HSE06 on r2SCAN geometries gives a Ga atom (bonded to 4 O; 3.64 Å from the defect) at an O vacancy holding one H (charge -1; as H on metal; the missing O was bonded to 3 In; nearest metals In at 2.1 Å, In at 2.1 Å, In at 3.1 Å, In at 3.6 Å and Ga at 3.7 Å) in amorphous In-Ga-Zn-O (In:Ga:Zn = 10:1:1) (remark: such values missed their lab check; a learned potential made the glass; it may ionize in a larger cell; metals trap two of the electrons, and in HSE06 such forms are almost never as stable as charge +1; includes a lasting rearrangement of the glass; the sign means little, as η is near 1) a ⁷¹Ga quadrupolar coupling constant C_Q of -6.1 MHz.
ωB97M(2)//PBE0-D3(BJ) predicts that the gas-phase reaction Al(OEt)3 + H2O → Al(OH)(OEt)2 + EtOH (remark: not checked against measurements) has a reaction enthalpy ΔH_r at T = 298 K of -1.0 kJ/mol.
harmonic transition-state theory on RPBE//rev-vdW-DF2 predicts that the reaction Si(CH3)(OC(CF3)(CHC(CF3)(O)))* → hfac* + SiCH3* on Ru(0001) (hfac: hexafluoroacetylacetonate) has a base-10 logarithm of the forward reaction rate constant in s⁻¹ at 200 °C of 10.3, a base-10 logarithm of the forward reaction rate constant in s⁻¹ at 300 °C of 10.8, a base-10 logarithm of the forward reaction rate constant in s⁻¹ at 400 °C of 11.1 and a log₁₀(k_−1/s⁻¹), reverse step, per site with θ = 1 for each reacting adsorbate, T = 300 °C of 8.8.
HSE06 (relaxed in HSE06) predicts that N occupying the oxygen site in underdense a-InGaZnO4 (ρ = 5.53 g cm⁻³) (at an O site originally bonded to Ga at 1.90 Å, Zn at 2.02 Å, In at 2.11 Å, Zn at 2.12 Å, Fermi level at the conduction band minimum, against ½N2 and ½O2) (remark: a learned potential made the glass; not checked against measurements, and a related check on crystals missed; one site in one model) has a formation energy in charge state +1 of 5.53 eV, a formation energy in charge state 0 of 4.96 eV and a formation energy in charge state -1 of 3.66 eV.
r2SCAN gives the V_Ni–B complex in AlNi3 (Pm-3m) (B next to 5 Ni) (remark: not checked against measurements; run without spin, though r2SCAN would give the crystal moments) a binding energy of interstitial boron to the vacancy excluding ZPE (positive for attraction) of 0.44 eV and a ZPE-corrected binding energy of interstitial boron to the vacancy (positive for attraction) of 0.47 eV.
r2SCAN-D4//ωB97X-D3(BJ) predicts that the appearance of O⁺ from gaseous IrO2H2 under electron impact (co-products: Ir(O)H2 + 2 e⁻) (remark: not checked against measurements) has a 0 K thermochemical threshold energy of 18.91 eV.
r2SCAN+rVV10 predicts that GaN with 16.7% cation-site Er doping in the layered-hexagonal (h-BN-type) phase, layers held planar (stress-free, one quasi-random Ga40Er8N48 cell) has a unit-cell volume per cation site of 23.84 Å^3 and a ratio of lattice constants c/a of 1.383.
ωB97M-V//ωB97X-D3(BJ) predicts that the exchange reaction RuF5(g) + AlH3(g) → RuHF4(g) + AlH2F(g) has an Eckart-barrier tunneling enhancement factor at the highest saddle point at 100 °C of 1, an Eckart-barrier tunneling enhancement factor at the highest saddle point at 200 °C of 1, an Eckart-barrier tunneling enhancement factor at the highest saddle point at 300 °C of 1 and an Eckart-barrier tunneling enhancement factor at the highest saddle point at 400 °C of 1.
HSE06 gives a vacancy of N in beta-Si3N4 (P63/m) (charge -2, spin 1/2, on the N site with 3 Si at a mean 1.74 Å, about Cs symmetry, nucleus: Si with 3 N at 1.83 to 1.91 Å and 2 Si at 2.47 Å, with the most spin) (remark: the isotropic part lacks core polarization) a ²⁹Si HFC A_xx (principal value of smallest magnitude) of -517 MHz, a ²⁹Si hyperfine parameter A_2 (principal values ordered by magnitude) of -532 MHz and a silicon-29 hyperfine interaction along the principal axis of strongest coupling of -575 MHz.
rev-vdW-DF2//PBE0-D3(BJ) gives the gas-phase reaction CH2CCCCH2 → CH2CCCCH + H a reaction enthalpy Δ_rH at T = 298 K of 350.3 kJ/mol.
CCSD(T)//PBE0-D3(BJ) predicts that the gas-phase reaction As(OiPr)3 → AsH(OiPr)2 + Me2CO (remark: not checked against measurements) has a reaction enthalpy ΔH_r at T = 298 K of 97.6 kJ/mol.
PBEsol gives wz-AlN with a cation-site B concentration of 8.33% ((0001) film at -1% biaxial strain, one quasi-random Al44B4N48 cell) (remark: the same calculation in r2SCAN+rVV10 missed its lab check) an ordinary component of the high-frequency dielectric tensor, E ⊥ c of 4.59 and an ion-clamped dielectric constant parallel to c of 4.85.
r2SCAN + Landauer transport predicts that the (11-23)[1-100] symmetric tilt grain boundary of hcp Hf (remark: this method missed its lab check) has a specific resistance of 3.80 fΩ m², a mean probability of electron backscattering at the interface of 67.4 % and an areal Landauer conductance of 0.1774 ×10¹⁵ S/m².
RPBE on rescaled r2SCAN geometries predicts that the pair formed by an off-center O_Ir substitutional defect and an interstitial H atom in Ir (Fm-3m) (108-site supercell, 2.38 Å apart, sharing no host neighbours, H beside 3 Ir, O beside 3 Ir) (remark: not checked against measurements; may include binding to the vacancy beside O) has a binding energy (positive for attraction) of 0.873 eV.
HSE06 predicts that an In atom (bonded to 4 As at 2.58 to 2.84 Å; 2.3 Å into the In0.5Ga0.5As from the interface) in a stack of Al2O3 on In0.5Ga0.5As(001) with As termination (remark: one small model of the interface; the alloy is an ordered stand-in) has a q_In (IAO, ground state) of 0.27 e.
PBEsol predicts that the fluorite CoSi2(111)/CoSi2(111) interface (Si termination on both sides) with 8.2 × 10¹⁴ F atoms/cm² (listed from the bottom up, close-packed rows parallel, the two leads aligned) (remark: the same calculation in r2SCAN missed its lab check; an idealized interface; a lower structure may exist) has an interface-stack work of separation, weakest plane of 1.04 J/m^2.